Computed values

ωB97M-V//ωB97X-D3(BJ) predicts that the gas-phase dissociation C2H5Br⁺ → CH2Br⁺ + CH3 (parent molecule: bromoethane) (remark: not checked against measurements) has a dissociation energy at 0 K of 2.28 eV.